Relaxed structures from a DFT study of Bi on P's site at the P core of the 90° Shockley partial in InP (F-43m)

They can include metastable forms and reference structures, such as a clean host or a free molecule. Learned potentials proposed many of the starting structures, and made any amorphous part.

The defect in the dipole's cell (BiIn288P287), relaxed in r2SCAN:
576
Lattice="20.4103 -20.5032 0.021 22.9027 20.5032 -0.0398 0 0 16.707" pbc="T T T"
P 11.417 -10.663 0.022
P 21.14 -7.26 0.002
P 28.302 -7.269 0.001
In 8.951 -6.36 0.015
In 23.549 -6.397 0
In 30.702 -6.441 0.022
P 37.709 -3.958 0.011
P 30.783 -3.873 0.009
P 8.852 -3.807 0.014
P 23.697 -3.836 -0.005
In 3.964 -2.973 0.006
In 18.93 -2.986 -0.003
In 1.11 0.429 0.004
In 8.184 0.407 0.034
P 36.936 2.934 0.016
P 22.06 2.989 -0.012
P 29.307 2.991 -0.008
In 17.371 3.897 -0.006
In 24.471 3.869 -0.015
In 39.337 3.857 -0.012
P 17.44 6.439 0.003
P 24.594 6.423 -0.006
In 19.83 7.278 -0.006
In 27.012 7.275 0.004
In 34.308 7.254 -0.006
P 12.647 9.784 -0.014
P 19.843 9.828 0.004
P 27.051 9.835 -0.006
In 15.042 10.614 0.031
In 22.236 10.693 -0.01
In 29.467 10.7 0.006
P 22.184 13.25 -0.014
P 29.438 13.259 -0.016
In 17.398 14.002 0.001
In 24.587 14.108 -0.021
In 19.647 17.487 -0.028
P 3.533 -0.437 0.066
P 31.855 6.425 0.071
P 15.009 13.161 0.088
In 14.543 0.591 0.195
In 33.194 -3.142 0.314
In 31.722 3.868 0.295
P 33.948 -0.682 0.965
In 12.054 0.594 1.462
P 36.03 -0.662 1.763
P 12.754 -3.714 1.928
In 12.674 -6.291 2.03
P 30.057 -0.497 2.006
In 25.384 0.444 1.991
In 40.858 0.446 2.046
P 11.422 3.036 2.011
In 6.756 3.897 2.03
In 13.782 3.938 2.045
In 9.064 7.278 2.028
P 22.848 20.057 2.049
P 17.651 -17.508 2.105
In 20.055 -16.644 2.101
P 19.918 -14.091 2.093
P 27.081 -14.06 2.066
In 15.035 -13.264 2.094
In 22.324 -13.238 2.091
P 15.036 -10.685 2.092
P 22.288 -10.681 2.088
P 29.447 -10.683 2.076
In 31.857 -9.908 2.088
In 10.216 -9.753 2.116
In 17.465 -9.822 2.094
In 24.687 -9.82 2.088
P 31.846 -7.369 2.092
P 17.518 -7.256 2.099
P 24.723 -7.265 2.086
P 10.232 -7.168 2.103
In 19.945 -6.404 2.092
In 27.122 -6.422 2.085
P 27.23 -3.862 2.075
P 5.222 -3.808 2.106
P 20.099 -3.844 2.096
In 36.532 -3.173 2.114
In 22.523 -2.969 2.079
In 29.626 -3.04 2.093
In 7.646 -2.91 2.14
In 15.281 -2.926 2.058
P 15.906 -0.441 2.116
P 22.945 -0.429 2.057
In 4.784 0.434 2.131
In 18.278 0.423 2.106
P 4.392 2.979 2.07
P 18.5 2.98 2.081
P 25.665 2.994 2.074
In 35.543 3.727 2.07
In 28.101 3.837 2.102
In 20.889 3.853 2.081
P 35.508 6.321 2.068
P 21.002 6.409 2.085
P 28.231 6.405 2.089
P 13.839 6.472 2.08
In 16.244 7.256 2.092
In 23.399 7.283 2.084
P 16.246 9.801 2.115
P 23.435 9.841 2.082
P 30.695 9.863 2.107
In 18.636 10.652 2.095
In 25.844 10.705 2.082
P 18.591 13.202 2.101
P 25.811 13.265 2.072
In 20.973 14.083 2.078
In 28.226 14.137 2.076
P 20.843 16.639 2.062
In 23.229 17.511 2.051
In 34.234 -6.573 2.231
In 30.653 7.293 2.157
P 7.237 -0.373 2.252
P 33.024 2.89 2.297
P 34.186 -4.04 2.431
In 32.354 0.418 2.66
P 12.319 -0.418 3.853
In 28.831 0.432 4.037
In 37.09 0.418 4.001
In 11.645 -2.881 4.087
P 26.447 -0.438 4.129
P 39.569 -0.442 4.06
P 14.916 2.97 4.118
P 36.848 2.965 4.141
P 7.876 3.106 4.14
In 39.289 3.837 4.129
In 10.266 3.938 4.11
P 10.255 6.479 4.118
P 24.439 16.652 4.144
In 19.644 17.522 4.138
P 21.238 -17.517 4.187
In 23.636 -16.658 4.186
P 16.276 -14.106 4.178
P 23.509 -14.104 4.179
In 25.903 -13.25 4.172
In 18.698 -13.247 4.178
P 11.419 -10.677 4.194
P 18.677 -10.687 4.176
P 25.855 -10.698 4.174
In 28.251 -9.873 4.169
In 13.834 -9.766 4.171
In 21.091 -9.831 4.176
P 21.141 -7.272 4.174
P 28.25 -7.331 4.174
P 13.861 -7.182 4.15
In 30.663 -6.597 4.186
In 16.312 -6.364 4.182
In 23.545 -6.403 4.171
In 9.031 -6.228 4.194
P 30.643 -4.072 4.165
P 37.715 -3.919 4.219
P 16.431 -3.802 4.189
P 23.688 -3.847 4.166
P 9.067 -3.624 4.199
In 3.939 -2.983 4.184
In 18.898 -2.967 4.178
In 26.093 -2.985 4.161
P 3.54 -0.442 4.175
P 19.36 -0.436 4.234
In 1.138 0.436 4.154
In 14.715 0.398 4.192
In 21.788 0.434 4.177
P 22.066 2.986 4.168
P 29.343 2.954 4.184
In 17.303 3.827 4.16
In 24.474 3.862 4.164
P 17.405 6.385 4.179
P 24.606 6.424 4.167
P 31.87 6.361 4.244
In 19.799 7.245 4.172
In 34.303 7.239 4.163
In 12.652 7.284 4.168
In 27.022 7.294 4.17
P 12.641 9.823 4.174
P 19.828 9.8 4.178
P 27.074 9.862 4.167
In 15.053 10.598 4.215
In 22.22 10.678 4.17
In 29.491 10.76 4.184
P 22.175 13.235 4.165
P 29.505 13.336 4.162
In 17.399 14.029 4.195
In 24.575 14.098 4.158
P 15.034 13.135 4.275
In 8.361 0.589 4.38
In 31.839 3.779 4.361
In 32.931 -3.135 4.491
P 32.254 -0.643 5.133
In 10.845 0.588 5.651
P 30.173 -0.633 5.948
P 36.123 -0.506 6.144
In 29.585 -3.128 6.239
In 40.82 0.432 6.15
In 25.357 0.462 6.244
P 11.429 3.037 6.175
In 20.867 3.839 6.247
In 13.818 3.854 6.222
In 28.111 3.861 6.241
P 13.834 6.41 6.238
In 9.067 7.275 6.22
P 25.801 13.251 6.244
In 28.211 14.123 6.241
P 20.838 16.651 6.23
In 23.224 17.525 6.229
P 22.85 20.074 6.195
P 17.6 -17.518 6.261
In 20.019 -16.66 6.266
P 19.902 -14.103 6.269
P 27.083 -14.065 6.274
In 22.312 -13.25 6.268
In 15.071 -13.221 6.266
P 15.052 -10.655 6.255
P 22.277 -10.692 6.267
P 29.45 -10.681 6.26
In 31.854 -9.882 6.288
In 10.215 -9.761 6.28
In 17.48 -9.814 6.263
In 24.676 -9.83 6.259
P 17.53 -7.255 6.256
P 24.707 -7.276 6.262
P 31.846 -7.341 6.299
P 10.231 -7.175 6.278
In 27.109 -6.452 6.264
In 19.954 -6.404 6.261
In 12.672 -6.298 6.263
P 27.192 -3.897 6.261
P 5.201 -3.831 6.263
P 20.106 -3.849 6.254
P 12.742 -3.715 6.268
In 36.509 -3.055 6.281
In 22.529 -2.978 6.256
In 7.615 -2.915 6.264
In 15.248 -2.913 6.3
P 6.993 -0.429 6.314
P 22.954 -0.439 6.261
In 4.626 0.427 6.298
In 18.116 0.428 6.307
P 4.389 2.984 6.257
P 18.468 2.973 6.254
P 25.674 3.007 6.252
In 35.641 3.843 6.272
In 6.761 3.888 6.257
P 20.993 6.398 6.258
P 28.225 6.422 6.26
P 35.554 6.404 6.251
In 16.229 7.235 6.271
In 23.392 7.273 6.25
In 30.655 7.281 6.304
P 16.245 9.783 6.3
P 23.429 9.832 6.256
P 30.695 9.854 6.269
In 18.636 10.64 6.268
In 25.837 10.693 6.251
P 18.599 13.191 6.272
In 20.974 14.092 6.251
In 34.238 -6.538 6.37
P 15.657 -0.378 6.416
P 33.223 2.936 6.426
P 34.193 -3.993 6.489
In 33.842 0.459 6.829
P 10.574 -0.434 8.027
In 29.126 0.438 8.19
In 37.36 0.402 8.176
P 21.228 -17.52 8.35
In 25.896 -13.201 8.345
P 25.873 -10.652 8.348
In 28.278 -9.822 8.345
P 13.894 -7.229 8.327
In 16.335 -6.395 8.349
P 16.485 -3.842 8.344
P 23.695 -3.838 8.348
In 18.929 -2.988 8.349
In 26.101 -2.961 8.342
In 11.272 -2.9 8.259
P 19.362 -0.455 8.343
P 39.746 -0.456 8.283
P 26.642 -0.432 8.259
In 21.763 0.438 8.326
P 36.875 2.936 8.346
P 7.933 2.982 8.323
P 22.049 2.987 8.336
P 29.373 2.982 8.303
P 14.995 3.104 8.335
In 10.293 3.892 8.275
In 17.369 3.896 8.35
In 24.456 3.871 8.326
In 39.292 3.853 8.323
P 10.254 6.439 8.3
P 24.589 6.425 8.343
In 12.655 7.243 8.325
In 19.829 7.277 8.349
In 27.006 7.28 8.345
In 34.301 7.255 8.341
P 12.648 9.785 8.338
P 27.047 9.839 8.343
In 22.235 10.695 8.345
In 29.461 10.711 8.349
P 22.185 13.251 8.34
P 29.436 13.268 8.334
In 24.587 14.11 8.333
P 24.458 16.665 8.316
In 19.64 17.491 8.324
In 23.623 -16.656 8.358
P 16.28 -14.091 8.36
P 23.513 -14.097 8.355
In 18.702 -13.237 8.36
P 11.415 -10.665 8.373
P 18.675 -10.676 8.357
In 13.843 -9.798 8.351
In 21.09 -9.823 8.355
P 21.137 -7.262 8.355
P 28.304 -7.266 8.354
In 8.951 -6.359 8.368
In 23.546 -6.399 8.352
In 30.704 -6.436 8.376
P 30.784 -3.869 8.362
P 37.695 -3.936 8.356
P 8.853 -3.806 8.368
In 3.965 -2.971 8.361
P 3.534 -0.436 8.42
In 1.111 0.429 8.355
In 8.185 0.408 8.388
In 31.852 3.786 8.426
P 17.44 6.438 8.359
P 31.874 6.369 8.384
P 19.843 9.827 8.357
In 15.043 10.616 8.385
P 15.009 13.164 8.441
In 17.393 14.019 8.351
In 14.543 0.591 8.549
In 33.187 -3.094 8.644
P 33.938 -0.622 9.263
In 12.054 0.594 9.816
P 36.01 -0.636 10.104
P 12.755 -3.714 10.28
In 25.381 0.444 10.34
P 17.651 -17.507 10.423
In 20.055 -16.644 10.439
P 19.918 -14.091 10.443
P 27.082 -14.06 10.419
In 22.324 -13.238 10.442
P 15.037 -10.684 10.446
P 22.288 -10.682 10.439
P 29.447 -10.683 10.429
In 31.858 -9.908 10.44
In 17.465 -9.822 10.448
In 24.687 -9.821 10.44
P 31.845 -7.37 10.445
P 24.721 -7.266 10.438
In 19.945 -6.404 10.445
In 27.121 -6.423 10.437
In 12.674 -6.291 10.381
P 27.227 -3.864 10.428
P 20.099 -3.844 10.449
In 22.522 -2.969 10.432
In 29.625 -3.045 10.448
In 15.281 -2.926 10.411
P 30.059 -0.502 10.353
P 22.943 -0.429 10.409
In 40.854 0.446 10.393
P 4.393 2.979 10.423
P 11.422 3.037 10.366
P 18.5 2.979 10.436
P 25.661 2.994 10.399
In 35.536 3.731 10.431
In 28.095 3.84 10.386
In 6.756 3.896 10.384
In 13.782 3.939 10.4
In 20.889 3.852 10.436
P 35.509 6.324 10.417
P 21.002 6.408 10.439
P 28.231 6.407 10.422
P 13.839 6.472 10.434
In 9.064 7.278 10.381
In 16.243 7.257 10.447
In 23.4 7.282 10.436
P 23.436 9.841 10.436
P 30.696 9.862 10.435
In 18.636 10.652 10.446
In 25.844 10.705 10.434
P 18.591 13.203 10.444
P 25.812 13.265 10.426
In 20.973 14.084 10.43
In 28.226 14.137 10.431
P 20.842 16.64 10.411
In 23.228 17.512 10.403
P 22.845 20.057 10.399
In 15.036 -13.263 10.452
In 10.217 -9.752 10.466
P 17.518 -7.256 10.452
P 10.233 -7.167 10.454
P 5.222 -3.808 10.46
In 36.517 -3.151 10.461
In 7.647 -2.91 10.494
P 15.906 -0.441 10.469
In 4.785 0.434 10.484
In 18.278 0.423 10.46
P 33.016 2.885 10.542
In 30.655 7.294 10.453
P 16.245 9.802 10.47
In 34.228 -6.557 10.574
P 7.237 -0.373 10.605
P 34.171 -4.02 10.758
In 32.359 0.416 11.009
P 12.319 -0.418 12.207
In 11.645 -2.882 12.441
P 39.574 -0.443 12.411
In 28.83 0.421 12.377
In 37.097 0.42 12.352
P 21.233 -17.518 12.532
In 23.632 -16.66 12.536
P 16.287 -14.098 12.532
P 23.506 -14.106 12.531
In 25.901 -13.254 12.525
In 18.706 -13.24 12.53
P 11.421 -10.671 12.546
P 18.682 -10.681 12.53
P 25.85 -10.702 12.527
In 28.247 -9.881 12.522
In 13.835 -9.758 12.523
In 21.096 -9.828 12.528
P 21.143 -7.27 12.527
P 28.24 -7.341 12.527
P 13.862 -7.175 12.503
In 30.653 -6.615 12.54
In 16.314 -6.361 12.535
In 23.547 -6.402 12.524
In 9.031 -6.23 12.547
P 30.626 -4.096 12.519
P 37.718 -3.928 12.549
P 16.433 -3.799 12.542
P 23.688 -3.846 12.519
In 3.939 -2.985 12.538
In 18.9 -2.965 12.531
In 26.092 -2.986 12.514
P 3.539 -0.444 12.528
P 26.444 -0.439 12.48
In 1.136 0.435 12.504
In 14.715 0.399 12.546
In 21.791 0.435 12.53
P 14.919 2.97 12.472
P 22.076 2.987 12.518
P 29.256 2.961 12.494
P 36.91 2.97 12.46
P 7.874 3.105 12.495
In 17.306 3.827 12.515
In 39.336 3.845 12.462
In 10.264 3.937 12.464
In 24.488 3.86 12.506
In 31.68 3.873 12.466
P 17.407 6.385 12.533
P 24.611 6.422 12.516
P 10.255 6.479 12.472
In 19.801 7.245 12.526
In 34.316 7.243 12.511
In 12.652 7.284 12.522
In 27.027 7.29 12.511
P 12.64 9.823 12.527
P 19.829 9.8 12.53
P 27.078 9.858 12.516
In 22.222 10.677 12.524
In 29.498 10.747 12.528
P 22.175 13.234 12.518
P 29.508 13.326 12.512
In 17.399 14.023 12.538
In 24.576 14.096 12.512
P 24.439 16.651 12.496
In 19.645 17.521 12.488
P 9.067 -3.626 12.552
P 19.362 -0.434 12.588
P 31.853 6.424 12.56
In 15.049 10.606 12.566
P 15.028 13.144 12.62
In 8.36 0.588 12.734
In 32.917 -3.168 12.829
P 32.261 -0.692 13.459
In 10.844 0.588 14.005
P 30.184 -0.635 14.291
P 36.192 -0.562 14.501
In 40.824 0.432 14.504
P 11.428 3.036 14.528
P 22.853 20.073 14.548
P 17.612 -17.517 14.614
In 20.028 -16.66 14.62
P 19.906 -14.102 14.623
P 27.081 -14.066 14.627
In 15.103 -13.178 14.62
In 22.314 -13.249 14.621
P 22.278 -10.691 14.621
P 29.449 -10.683 14.614
P 15.069 -10.621 14.609
In 31.853 -9.885 14.642
In 10.217 -9.76 14.634
In 17.496 -9.795 14.617
In 24.677 -9.829 14.613
P 24.707 -7.275 14.616
P 10.232 -7.174 14.632
P 17.537 -7.241 14.609
In 27.109 -6.451 14.618
In 19.961 -6.397 14.615
In 12.672 -6.295 14.617
P 27.192 -3.896 14.615
P 5.201 -3.838 14.617
P 20.109 -3.843 14.608
P 12.742 -3.712 14.622
In 29.586 -3.127 14.59
In 36.536 -3.1 14.632
In 22.531 -2.974 14.611
In 7.614 -2.917 14.618
P 22.956 -0.437 14.615
In 25.36 0.461 14.599
P 4.383 2.984 14.611
P 18.477 2.975 14.608
P 25.671 3.007 14.606
In 20.88 3.839 14.601
In 6.756 3.887 14.61
In 13.818 3.854 14.575
In 28.102 3.873 14.599
In 35.84 3.907 14.615
P 13.833 6.41 14.591
P 20.998 6.399 14.611
P 28.22 6.428 14.614
P 35.596 6.454 14.605
In 16.228 7.238 14.623
In 9.065 7.273 14.574
In 23.399 7.269 14.604
P 16.242 9.787 14.65
P 23.433 9.828 14.609
P 30.697 9.854 14.623
In 18.635 10.638 14.619
In 25.842 10.687 14.605
P 18.597 13.188 14.619
P 25.802 13.246 14.597
In 20.973 14.09 14.603
In 28.215 14.114 14.594
P 20.838 16.649 14.581
In 23.225 17.524 14.582
P 31.845 -7.345 14.653
In 34.238 -6.537 14.724
In 15.249 -2.911 14.653
P 6.991 -0.431 14.668
In 4.624 0.426 14.651
In 18.119 0.429 14.661
In 30.647 7.281 14.661
P 34.197 -3.993 14.839
P 15.659 -0.376 14.77
Bi 33.169 2.953 14.752
In 33.895 0.252 15.215
P 10.573 -0.435 16.381
In 29.134 0.44 16.547
In 37.376 0.395 16.542
In 11.271 -2.901 16.613
P 39.761 -0.46 16.642
P 26.646 -0.429 16.614
In 10.291 3.891 16.628
P 21.222 -17.52 16.711
In 23.619 -16.657 16.715
P 16.29 -14.086 16.713
P 23.511 -14.097 16.71
In 18.71 -13.231 16.715
In 25.895 -13.202 16.7
P 18.68 -10.671 16.711
P 25.872 -10.653 16.703
In 13.843 -9.792 16.706
In 21.095 -9.82 16.71
In 28.276 -9.824 16.699
P 13.895 -7.224 16.682
In 16.336 -6.392 16.704
P 16.485 -3.839 16.699
In 26.103 -2.957 16.696
P 19.364 -0.453 16.698
In 21.766 0.44 16.682
P 7.931 2.982 16.676
P 14.997 3.104 16.687
P 10.252 6.438 16.654
In 12.654 7.242 16.679
P 24.456 16.663 16.669
